Computed values

Ta<sub>3</sub>MoS<sub>6</sub>Se<sub>2</sub> [Imm2, No. 44], substitutional antimony impurity at the sulfur site (SbS) (site 2 of 3), 1 of 12 replaced / PET-MAD-S 1.6 (machine-learned potential) (remark: doubtful: it includes the strain energy of another functional's geometry) / substitutional energy: 2.62 eV
Ni<sub>3</sub>Zn<sub>3</sub>Ga [R-3m, No. 166], substitutional silicon impurity at the gallium site (SiGa), 1 of 4 replaced / HSE06 / substitutional energy: -0.02 eV
ordered Sn<sub>0.6</sub>Ge<sub>0.2</sub>Si<sub>0.2</sub> [Cm, No. 8], neutral missing tin atom (VSn) (site 3 of 6), simulation box of 30 atoms / r²SCAN / average outward displacement of the defect's nearest neighbors: -0.329 Å / maximum host-atom displacement: 0.426 Å
ordered AlP<sub>0.5</sub>Sb<sub>0.5</sub> [Cm, No. 8], substitutional arsenic impurity at the antimony site (AsSb) (site 1 of 3), 11.1% As substitution / HSE06 / unit-cell edge length a: 13.56 Å / cell parameter along the b axis: 4.091 Å / cell length c: 11.57 Å / average of the 4 shortest interatomic distances from the doping site: 2.467 Å / volume change per atom: -1.375 %
Ni<sub>5</sub>Si [P-62m, No. 189], (10-10) facet, thickness t = 11.0 Å / r²SCAN / electron work function: 4.58 eV
ScZrFeSiGe [Cm] / HSE06 / density of electronic states g(E) within roughly 0.4 eV on either side of the Fermi level: 0.436 states/eV per atom / mixing enthalpy with respect to C2/m ScZrFeGe<sub>2</sub> and C2/m ScZrFeSi<sub>2</sub>: 0.096 meV/atom
NaYTl2Cl6 [R-3], neutral Tl-on-Y antisite, 40-atom cell, from the pure elements / r2SCAN-L (remark: doubtful: it includes the strain energy of another functional's geometry) / energy of formation: 6.89 eV
ordered K<sub>0.5</sub>Na<sub>0.5</sub>SnCl<sub>3</sub> [R3, No. 146], neutral tin self-interstitial (Sn<sub>i</sub>), 30-atom cell, chemical potentials of the pure elements / HSE06 (remark: doubtful: it includes the strain energy of another functional's geometry) / energy of formation: 1.74 eV
CuPtBiS3 [P212121], (001) surface, 18.7 Å film / PBEsol / surface energy σ: 0.38 J/m²
TaW2 [C2/m], (001) surface, 6.1 Å film / PBEsol / density of electronic states g(E) within roughly 0.2 eV on either side of the Fermi level: 0.793 states/eV per atom
Li<sub>2</sub>BaCd<sub>2</sub>Ge<sub>2</sub> [R-3m, No. 166], substitutional lead impurity at the germanium site (PbGe), 1 of 8 replaced / r²SCAN / unit-cell edge length a: 4.636 Å / cell length c: 26.38 Å / average of the 10 shortest interatomic distances from the doping site: 3.146 Å / volume change per atom: 2.227 %
ordered Zr<sub>0.5</sub>Ti<sub>0.5</sub>Si<sub>0.5</sub>Ge<sub>0.5</sub>Te [Pmm2, No. 25] / PBEsol / density of electronic states g(E) within roughly 0.4 eV on either side of the Fermi level: 0.275 states/eV per atom / G<sub>H</sub>: 53.99 GPa / Young's modulus E in the Hill approximation: 131.3 GPa / mixing enthalpy with respect to P4mm ZrTiGe<sub>2</sub>Te<sub>2</sub> and P4mm ZrTiSi<sub>2</sub>Te<sub>2</sub>: 7.565 meV/atom / Poisson's ratio (Voigt–Reuss–Hill average): 0.216 / longitudinal sound velocity v<sub>l</sub> (polycrystalline): 4.648 km/s
V5Si3 [P63/mcm], As substituting for Si, 1 in 12 / LDA / density of electronic states g(E) within roughly 0.4 eV on either side of the Fermi level: 0.976 states/eV per atom / net spin magnetisation per cell: 0.000 Bohr magnetons / highest spin moment of any atom: 0.000 Bohr magnetons
Mg<sub>4</sub>NiO<sub>5</sub> [C2/m, No. 12] / r2SCAN+rVV10 / net magnetization: 0.20 Bohr magnetons per atom
BaAg<sub>4</sub>As<sub>2</sub> [P4<sub>2</sub>/mnm, No. 136], substitutional sulfur impurity at the arsenic site (SAs), 1 of 8 replaced / PET-OMat-S (machine-learned potential) / substitutional energy: -0.63 eV
Ge3Si3N8 [P-6], neutral F interstitial, 28-atom cell / optB88-vdW (remark: doubtful) / net spin magnetisation per cell: 0.012 Bohr magnetons / highest spin moment of any atom: 0.002 Bohr magnetons
YHOSe [P2<sub>1</sub>/m, No. 11] / SevenNet-l3i5+D3(BJ) (machine-learned potential) / G<sub>H</sub>: 20.06 GPa / Young's modulus E in the Hill approximation: 53.73 GPa / Poisson's ratio (Voigt–Reuss–Hill average): 0.340 / longitudinal sound velocity v<sub>l</sub> (polycrystalline): 4.237 km/s / transverse acoustic velocity v<sub>T</sub> in polycrystalline form: 2.088 km/s / Θ<sub>D</sub> (elastic): 273.1 K
ScHfPd<sub>4</sub>Ga<sub>2</sub> [P-6m2, No. 187], substitutional tungsten impurity at the hafnium site (WHf), 1 of 4 replaced / SevenNet-l3i5 (machine-learned potential) / substitutional energy: 3.10 eV
Nb4MoSi3 [C2/c], Cr substituting for Mo, 1 in 4 / SevenNet-0 (machine-learned potential) / substitutional energy: 0.38 eV
theta-aluminum oxide, substitutional lead impurity at the aluminum site (PbAl) (4-fold site), 1 of 16 replaced / r²SCAN / net spin magnetisation per cell: 1 Bohr magnetons / highest spin moment of any atom: 0.185 Bohr magnetons
BaSr2In3 [P4/mmm], (110) surface, 8.6 Å film / optB88-vdW / density of electronic states g(E) within roughly 0.2 eV on either side of the Fermi level: 0.932 states/eV per atom
palladium (Pd) [Fm-3m, No. 225], platinum at a substitutional site (PtPd), 1 of 27 replaced / WC / density of electronic states g(E) within roughly 0.4 eV on either side of the Fermi level: 1.786 states/eV per atom
TiWCu [P4/nmm, No. 129] / HSE06 / computed bandgap: 0.00 eV
La<sub>2</sub>Ru<sub>3</sub>Ni [R-3m, No. 166], substitutional strontium impurity at the lanthanum site (SrLa), 1 of 8 replaced / HSE06 / density of electronic states g(E) within roughly 0.4 eV on either side of the Fermi level: 0.431 states/eV per atom